Calculated properties

Formula & Space group & Functional & Remark & E$_{form}$ [eV atom⁻¹] \\
\hline
Si$_3$Ge$_3$N$_8$ & C2, monoclinic & PBE+D2 & doubtful: it includes the strain energy of another functional's geometry & -0.64 \\